DFT results

Compound, Symmetry, Method, Result
YAuZn, P63/mmc, r²SCAN, PDOS(E_F) of yttrium 4d orbitals per eV per atom of Y 1.01; PDOS(E_F) of gold 5d orbitals per eV per atom of Au 0.064; PDOS(E_F) of zinc 3d orbitals per eV per atom of Zn 0.007
tetragonal La3Cu4As4O2, #139, r²SCAN, PDOS(E_F) of lanthanum 5d orbitals per eV per atom of La 0.092; PDOS(E_F) of lanthanum 4f orbitals per eV per atom of La 0.064; PDOS(E_F) of copper 3d orbitals per eV per atom of Cu 0.15; PDOS(E_F) of arsenic 4s orbitals per eV per atom of As 0.013; PDOS(E_F) of arsenic 4p orbitals per eV per atom of As 0.41; PDOS(E_F) of oxygen 2p orbitals per eV per atom of O 0.025
monoclinic Ag5SnSe6, #12, r²SCAN, PDOS(E_F) of silver 4d orbitals per eV per atom of Ag 0.22; PDOS(E_F) of tin 5s orbitals per eV per atom of Sn 0.046; PDOS(E_F) of tin 5p orbitals per eV per atom of Sn 0.068; PDOS(E_F) of selenium 4p orbitals per eV per atom of Se 0.62
cubic CrMnCoGa, #216, r²SCAN, PDOS(E_F) of chromium 3d orbitals per eV per atom of Cr 0.43; PDOS(E_F) of manganese 3d orbitals per eV per atom of Mn 0.25; PDOS(E_F) of cobalt 3d orbitals per eV per atom of Co 0.34; PDOS(E_F) of gallium 4s orbitals per eV per atom of Ga 0.028; PDOS(E_F) of gallium 4p orbitals per eV per atom of Ga 0.23